Calculated properties

| Formula | Space group | System | Method | Result | experimental value |
|---|---|---|---|---|---|
| W2IrCu | I4/mmm | - | PBEsol | lowest Γ-point phonon frequency excluding acoustic modes (imaginary reported as negative) 99.50 1/cm | - |
| PdSi2V2 | Immm, #71 | - | HSE03 | lowest Γ-point phonon frequency excluding acoustic modes (imaginary reported as negative) 128.7 1/cm | - |
| AgCl6Ta | R-3, #148 | - | r2SCAN | lowest Γ-point phonon frequency excluding acoustic modes (imaginary reported as negative) 47.62 1/cm | - |
| Cl4CsInK2 | P2/m, #10 | - | PET-OMAD-S (machine-learned potential) | lowest Γ-point phonon frequency excluding acoustic modes (imaginary reported as negative) 10.69 1/cm | - |
| Cu2Ir | C2/m, #12 | - | SevenNet-0 (machine-learned potential) | lowest Γ-point phonon frequency excluding acoustic modes (imaginary reported as negative) 85.52 1/cm | - |
| Ca2SSe2Sr | Immm, #71 | under biaxial strain of -3.6% in the (001) plane, other dimensions fixed | LDA | lowest Γ-point phonon frequency excluding acoustic modes (imaginary reported as negative) 111.5 1/cm | - |
| CaHInSn | P3m1, #156 | - | r2SCAN | lowest Γ-point phonon frequency excluding acoustic modes (imaginary reported as negative) 92.43 1/cm | - |
| Hf2AlSi2 | Immm | -0.8% biaxial strain in the (010) plane | r2SCAN | lowest Γ-point phonon frequency excluding acoustic modes (imaginary reported as negative) 93.62 1/cm | - |
| Ba4Pb2BiAsSb2 | Pm | on the lattice of Ba4Hg2BiAsSb2 | PET-MAD-S 1.6 (machine-learned potential) | lowest Γ-point phonon frequency excluding acoustic modes (imaginary reported as negative) 28.48 1/cm | - |
| As2Na2Th | P-3m1, #164 | +1.2% (11-20) biaxial strain | HSE06 | lowest Γ-point phonon frequency excluding acoustic modes (imaginary reported as negative) 95.34 1/cm | - |
| Na2MgCl4 | Cmmm | - | r2SCAN | lowest Γ-point phonon frequency excluding acoustic modes (imaginary reported as negative) 88.89 1/cm; average high-frequency dielectric constant 2.390; n∞ (orientational average) 1.546 | Na2MgCl4 (Pbam): refractive index = 1.6 (at 589 nm, greatest principal value) |
| AgPd2Sc3 | P4/mmm, #123 | - | MACE-MPA-0 (machine-learned potential) | lowest Γ-point phonon frequency excluding acoustic modes (imaginary reported as negative) 65.63 1/cm | - |
| NiV | P21/m, #11 | - | MEAM (force field) | lowest Γ-point phonon frequency excluding acoustic modes (imaginary reported as negative) 160.1 1/cm | - |
| Se2SnZn | R3m, #160 | - | rVV10 | lowest Γ-point phonon frequency excluding acoustic modes (imaginary reported as negative) 32.25 1/cm | - |
| LiHg2TlSe2O2 | C2 | - | MACE-MPA-0 (machine-learned potential) | lowest Γ-point phonon frequency excluding acoustic modes (imaginary reported as negative) 34.88 1/cm | - |
| CuH2Zr2 | I4/mmm, #139 | - | SevenNet-0 (machine-learned potential) | lowest Γ-point phonon frequency excluding acoustic modes (imaginary reported as negative) 94.25 1/cm | - |
| ordered Cs1.5Rb0.5S | P-4m2, #115 | pressurized to 0.5 GPa | r2SCAN | lowest Γ-point phonon frequency excluding acoustic modes (imaginary reported as negative) 41.26 1/cm; average high-frequency dielectric constant 3.249; n∞ (orientational average) 1.802; extraordinary minus ordinary refractive index 0.000 | - |
| AlBiGaSb | Cc, #9 | - | PBEsol | lowest Γ-point phonon frequency excluding acoustic modes (imaginary reported as negative) 41.39 1/cm | - |
| Br2CaClPb2Sb | P4/mmm, #123 | - | r2SCAN | lowest Γ-point phonon frequency excluding acoustic modes (imaginary reported as negative) 20.90 1/cm | - |
| Al3AuCu2Sc2Zr | Amm2, #38 | - | PBEsol | lowest Γ-point phonon frequency excluding acoustic modes (imaginary reported as negative) 109.2 1/cm; electron-phonon coupling constant λ 0.411; mean free path of electrons at room temperature 3.492 nm | - |
| Cu2Sn2Sr | C2/m, #12 | - | r2SCAN | lowest Γ-point phonon frequency excluding acoustic modes (imaginary reported as negative) 91.05 1/cm | - |
| AsCd4P2Rb | R-3m, #166 | +0.5% (0001) biaxial strain | PBEsol | lowest Γ-point phonon frequency excluding acoustic modes (imaginary reported as negative) 34.83 1/cm | - |
| Pt8Zr | I4/mmm, #139 | - | SevenNet-0 (machine-learned potential) | lowest Γ-point phonon frequency excluding acoustic modes (imaginary reported as negative) 47.31 1/cm | - |
| MgMoN2 | P63/mmc, #194 | - | r2SCAN | lowest Γ-point phonon frequency excluding acoustic modes (imaginary reported as negative) 124.6 1/cm; directionally averaged lattice thermal conductivity κL at room temperature 53.45 W/m-K; lattice thermal conductivity perpendicular to the c axis at room temperature 65.15 W/m-K; κL along the c axis at room temperature 30.05 W/m-K; directionally averaged lattice thermal conductivity at room temperature without isotope scattering 65.06 W/m-K | - |
| Cr4NbTi | F-43m, #216 | - | HSE06 | lowest Γ-point phonon frequency excluding acoustic modes (imaginary reported as negative) 217.2 1/cm | - |
| Cu2SrTe2 | P-3m1, #164 | - | SevenNet-l3i5 (machine-learned potential) | lowest Γ-point phonon frequency excluding acoustic modes (imaginary reported as negative) 34.53 1/cm | - |
| InNbO4 | P2/c | +1.5% shear strain between [100] and [010] | PBEsol | lowest Γ-point phonon frequency excluding acoustic modes (imaginary reported as negative) 114.6 1/cm | - |
| Au2Se3Si | Cmc21, #36 | - | r2SCAN+D3(BJ) | lowest Γ-point phonon frequency excluding acoustic modes (imaginary reported as negative) 34.52 1/cm | - |
| MgPb2S4Sn | P2/m, #10 | uniaxial strain ε = +1.2% along [100] | PET-OMat-S (machine-learned potential) | lowest Γ-point phonon frequency excluding acoustic modes (imaginary reported as negative) 32.34 1/cm | - |
| Al2In2PSb3 | R3m, #160 | -3% (0001) biaxial strain | r2SCAN | lowest Γ-point phonon frequency excluding acoustic modes (imaginary reported as negative) 28.14 1/cm | - |
| LaMgZn | P-62m, #189 | - | PET-OMat-S (machine-learned potential) | lowest Γ-point phonon frequency excluding acoustic modes (imaginary reported as negative) 64.22 1/cm | - |
| BeSn2Te4Zn | C2/m, #12 | - | PBEsol | lowest Γ-point phonon frequency excluding acoustic modes (imaginary reported as negative) -55.18 1/cm | - |